Calculations on a (100) film of Fe2Co3Ni2 (about 8 Å thick (on the ordered crystal's own axes), with Cu for the outermost Fe) with DFT (r2SCAN) yield a net moment of 1.42 μB per atom.
Calculations on trigonal Al1 Co1 Rh1 Ru1 [P3m1] with r2SCAN+rVV10 yield a net moment of 0.71 μB per atom.
Calculations on monoclinic Gd2 O7 Si2 [P2_1/c] with DFT (r2SCAN) yield a net moment of 1.27 μB per atom.
With PBEsol+SOC, we obtain for Gd2TaNbO8 [P2] a net moment of 1.16 μB per atom.
With BLYP, we obtain for monoclinic Co1 Rh2 Ti1 [C2/m] a net moment of 0.00 μB per atom.
Calculations on TaFeIr6 [Pmma] with DFT (r2SCAN) (remark: not the ground state) yield a net moment of 0.48 μB per atom.
Calculations on the (11-20) surface of hexagonal CsVCl3 [P63/mmc] (10.8 Å film) with EV93 (remark: not the ground state) yield a net moment of 0.60 μB per atom.
Calculations on the (11-20) surface plane of hexagonal Fe [P6/mmm] (slab thickness = 5.7 Å) with DFT (PBEsol) (remark: doubtful) yield a net moment of 0.85 μB per atom.
Calculations on SrNi2F6 [P-31m] with r2SCAN+rVV10 yield a net moment of 0.44 μB per atom.
With DFT (PBEsol), we obtain for MgYLuNi9 [R3m] (remark: doubtful) a net moment of 0.13 μB per atom.
With AM05, we obtain for the (110) surface of CrPd4Au4 [I4/mmm] (11.9 Å film) (remark: not the ground state) a net moment of 0.40 μB per atom.
With r2SCAN+rVV10, we obtain for the (100) surface of Co2PdSi2 [P4/mbm] (6.6 Å film) a net moment of 0.25 μB per atom.
Calculations on the (010) surface plane of orthorhombic Co1 Ir2 Sc3 [Cmmm] (slab thickness = 13.4 Å) with DFT (r2SCAN) yield a net moment of 0.12 μB per atom.
With DFT (r2SCAN), we obtain for orthorhombic Co3 Rh1 Sc2 Sn2 [Fmmm] a net moment of 0.25 μB per atom.
With v2-sregTM, we obtain for the (11-20) surface of NdAlH6 [R-3m] (6.3 Å film) a net moment of 0.38 μB per atom.
Calculations on the (100) surface of CsCuF3 [P4/mbm] (6.4 Å film) with DFT (LDA) yield a net moment of 0.00 μB per atom.
With r2SCAN+rVV10, we obtain for the (010) surface plane of monoclinic Mn1 Na1 O4 Rb2 [P2_1/m] (slab thickness = 11.9 Å) a net moment of 0.25 μB per atom.
With vdW-DF2, we obtain for tetragonal Ni8 Te1 [I4/mmm] a net moment of 0.15 μB per atom.
Calculations on monoclinic Co4 Cu1 Fe1 Pd3 Pt3 [Pm] with hybrid DFT (HSE06) (remark: doubtful: the cell isn't fully relaxed) yield a net moment of 1.21 μB per atom.
Calculations on Ni3AgAl4 [R3m] with DFT (PBEsol) yield a net moment of 0.16 μB per atom.
Calculations on the (11-20) surface plane of rhombohedral Nd1 S2 Tl1 [R-3m] (slab thickness = 4.1 Å) with DFT (PBEsol) yield a net moment of 0.75 μB per atom.
With DFT (PBEsol), we obtain for the (100) surface plane of tetragonal As2 Ba1 Cr1 Cu1 [I-4m2] (slab thickness = 4.1 Å) a net moment of 0.60 μB per atom.
Calculations on MnIn [P4/mmm] with HISS yield a net moment of 2.20 μB per atom.
Calculations on the (010) surface plane of monoclinic Cu1 Ni3 [C2/m] (slab thickness = 4.9 Å) with DFT (PBEsol) yield a net moment of 0.44 μB per atom.